r2SCAN+D3(BJ) predicts that a (100)-oriented surface of InMg₂NaSe₄ (I4̄2m) (15.6 Å film) has a VBM depth below vacuum of 5.73 eV.
HSE12s gives a substitutional Ta impurity at the Zn site in chalcopyrite zinc tin arsenide (I4̄2d) (10% Ta) (remark: doubtful) a calculated widest DOS gap near the Fermi level E_F of 0.585 eV. In experiments on undoped ZnSnAs2 (I-42d), the band gap is 0.73 eV.